Calculated properties

Q: What does r²SCAN+rVV10 give for antifluorite Ag<sub>2</sub>Te (No. 225)?
A: The ΔE<sub>f</sub> is 0.0 eV atom⁻¹.
Experimentally, Ag2Te (P21/c) has a formation enthalpy of -36 kJ/mol (298.15 K).

Task: estimate the GGA-PBE result for cubic Ba<sub>2</sub>LuUO<sub>6</sub> (No. 225).
Answer: ΔE<sub>f</sub> -3.2 eV atom⁻¹

Q: What does r²SCAN give for Cs2AgSbF11 (P1)?
A: The ΔE<sub>f</sub> is -2.3 eV atom⁻¹.

Task: estimate the r²SCAN result for Ba2InGaO5 (Imma).
Answer: ΔE<sub>f</sub> -2.5 eV atom⁻¹

Task: estimate the r²SCAN result for tetragonal UCo<sub>2</sub>B<sub>2</sub> (No. 139).
Answer: ΔE<sub>f</sub> -0.4 eV atom⁻¹

Q: What does GGA-PBE give for TaAl3B5 (P-3m1)?
A: The ΔE<sub>f</sub> is -0.2 eV atom⁻¹.

Task: estimate the r²SCAN result for Fr2Rb2Al5F19 (P4mm).
Answer: ΔE<sub>f</sub> -3.6 eV atom⁻¹

Task: estimate the r²SCAN+rVV10 result for hexagonal NaNbN<sub>2</sub> (No. 194).
Answer: ΔE<sub>f</sub> -1.0 eV atom⁻¹

Q: What does r²SCAN give for monoclinic Na<sub>5</sub>Mn<sub>5</sub>P<sub>4</sub>N (No. 12)?
A: The ΔE<sub>f</sub> is -0.6 eV atom⁻¹.

Task: estimate the HSEsol result for LiMg2InTe4 (I-4).
Answer: ΔE<sub>f</sub> -0.9 eV atom⁻¹

Task: estimate the GGA-PBE result for tetragonal Np<sub>2</sub>Rh<sub>10</sub>As<sub>7</sub> (No. 139).
Answer: ΔE<sub>f</sub> -0.5 eV atom⁻¹

Task: estimate the r²SCAN result for trigonal NiMn<sub>2</sub>F<sub>6</sub> (No. 162).
Answer: ΔE<sub>f</sub> -2.6 eV atom⁻¹

Task: estimate the r²SCAN result for orthorhombic HfNb<sub>2</sub>B<sub>2</sub>C (No. 65).
Answer: ΔE<sub>f</sub> -0.8 eV atom⁻¹

Task: estimate the r²SCAN+rVV10 result for trigonal ErBr<sub>3</sub> (No. 162).
Answer: ΔE<sub>f</sub> -2.1 eV atom⁻¹
In the lab, ErBr3 (R-3) shows a formation enthalpy of -836 kJ/mol.

Q: What does r²SCAN give for tetragonal TiMoSn<sub>4</sub> (No. 140)?
A: The ΔE<sub>f</sub> is -0.1 eV atom⁻¹.

Task: estimate the r²SCAN+rVV10 result for FeC7Br2 (P2/m).
Answer: ΔE<sub>f</sub> -0.2 eV atom⁻¹

Q: What does r²SCAN give for triclinic Ag<sub>3</sub>VO<sub>4</sub> (No. 1)?
A: The ΔE<sub>f</sub> is -1.2 eV atom⁻¹.

Task: estimate the r²SCAN+rVV10 result for rhombohedral Sn<sub>3</sub>Ge<sub>2</sub>Br<sub>8</sub> (No. 166).
Answer: ΔE<sub>f</sub> -0.7 eV atom⁻¹

Task: estimate the GGA-PBEsol result for YCoSi3 (I4mm).
Answer: ΔE<sub>f</sub> -0.8 eV atom⁻¹

Task: estimate the r²SCAN result for hexagonal HfTaWB<sub>6</sub> (No. 187).
Answer: ΔE<sub>f</sub> -0.6 eV atom⁻¹

Task: estimate the r²SCAN result for tetragonal BaPtGe<sub>2</sub>As (No. 107).
Answer: ΔE<sub>f</sub> -0.7 eV atom⁻¹

Q: What does r²SCAN give for orthorhombic Tl<sub>3</sub>VO<sub>4</sub> (No. 40)?
A: The ΔE<sub>f</sub> is -1.7 eV atom⁻¹.

Q: What does r²SCAN+rVV10 give for cubic NaPbTiRuO<sub>6</sub> (No. 216)?
A: The ΔE<sub>f</sub> is -2.0 eV atom⁻¹.

Q: What does r²SCAN give for Ca4La3Au3 (P63mc)?
A: The ΔE<sub>f</sub> is -0.5 eV atom⁻¹.

Q: What does r²SCAN+rVV10 give for NiNbSe3 (C2/m)?
A: The ΔE<sub>f</sub> is -0.7 eV atom⁻¹.

Q: What does r²SCAN give for ThAu2 (P6/mmm)?
A: The ΔE<sub>f</sub> is -0.8 eV atom⁻¹.

Q: What does r²SCAN+rVV10 give for orthorhombic Ca<sub>3</sub>VN<sub>3</sub> (No. 63)?
A: The ΔE<sub>f</sub> is -1.3 eV atom⁻¹.

Task: estimate the r²SCAN result for Tl2HgGeTe4 (I-42m).
Answer: ΔE<sub>f</sub> -0.3 eV atom⁻¹

Q: What does r²SCAN+rVV10 give for monoclinic FrFeSe<sub>2</sub> (No. 15)?
A: The ΔE<sub>f</sub> is -0.9 eV atom⁻¹.

Q: What does r²SCAN+U give for cubic Ba<sub>2</sub>BeUO<sub>6</sub> (No. 225)?
A: The ΔE<sub>f</sub> is -3.1 eV atom⁻¹.

Q: What does r²SCAN+U+rVV10 give for rhombohedral MnGe<sub>3</sub>O<sub>7</sub> (No. 148)?
A: The ΔE<sub>f</sub> is -1.9 eV atom⁻¹.

Q: What does rev-vdW-DF2 give for tetragonal RbI (No. 140)?
A: The ΔE<sub>f</sub> is -1.4 eV atom⁻¹.
Experiment gives RbI (B1, Fm-3m) a formation enthalpy of -333.9 kJ/mol (298.15 K).